Task: estimate the DFT-HSE06 result for orthorhombic Ru4Ir3 (space group Imm2, #44) (remark: doubtful: it includes the strain energy of another functional's geometry).
Answer: E_f 0.02 eV atom⁻¹

Q: What does DFT-PBEsol give for monoclinic Sn2NiCu3Ag2 (space group Pm, #6)?
A: The average volume per atom is 15.0 A^3/atom.

Task: estimate the PET-OMat-S (machine-learned potential) result for Co6PtGe4 (space group P3m1) (-3% biaxial strain in the (0001) plane).
Answer: average volume per atom 13.0 A^3/atom

Task: estimate the optB88-vdW result for BiAsTe3 (space group P21/m).
Answer: hole effective mass (harmonic mean over directions) 0.509 m_e

Q: What does DFT-r2SCAN give for monoclinic ordered Al0.5Ga1.5Se2Te (space group Cm, #8)?
A: The hole effective mass (harmonic mean over directions) is 0.830 m_e.

Q: What does GFN1-xTB (tight binding) give for tetragonal ordered In0.6Ga0.4P0.8As0.2 (space group I-4m2, #119)?
A: The bulk modulus K is 68 GPa.

Q: What does DFT-PBEsol give for monoclinic Mn6Mo2CrSi3 (space group C2/m, #12)?
A: The electronic DOS in a window of about ±0.4 eV centered on the Fermi energy is 0.746 states/eV per atom.

Q: What does HSE06+BSE give for monoclinic LiH2I (space group P2_1/m, #11)?
A: The spectral position of the lowest-energy bright exciton is 4.649 eV and the index of refraction n at a wavelength of 589 nm accounting for electron-hole attraction is 2.005.

Q: What does DFT-PBEsol give for VPd5Te (space group P4/mmm) (+1.5% uniaxial strain along [001], other dimensions held)?
A: The average nearest-neighbor distance is 2.732 Å, the shortest V–neighbor distance in the first coordination shell is 2.729 Å and the longest V bond length in the first coordination shell is 2.743 Å.

Q: What does DFT-r2SCAN give for tetragonal Au3Ni12Co (space group P4/mmm, #123) (with the lattice vectors of CoNi12Cu3)?
A: The electronic DOS in a window of about ±0.4 eV centered on the Fermi energy is 1.085 states/eV per atom, the spin polarization near the Fermi level is -72.40 %, the G_Hill is 118.7 GPa, the VRH Young's modulus is 318.7 GPa, the c11 is 429.8 GPa and the c12 is 290.3 GPa.

Task: estimate the DFT-PBEsol result for cubic InCr6P (space group Pm-3, #200).
Answer: ν_H 0.279, longitudinal wave velocity of the polycrystalline aggregate 6.697 km s⁻¹, S-wave velocity of the polycrystalline material 3.708 km s⁻¹ and θ_D from the mean sound velocity 535.2 K

Task: estimate the DFT-r2SCAN result for tetragonal SnCu4Sb (space group P4mm, #99).
Answer: lowest optical phonon frequency at Γ (imaginary shown as negative) 79.33 1/cm